Computed values

a crystalline W3Hf electrode on amorphous HfO2, interfacial oxygen 7 nm⁻² was studied in r²SCAN with HSE06 band edges (remark: a learned potential made the glass; doubtful), where its hole barrier equals 3.926 eV.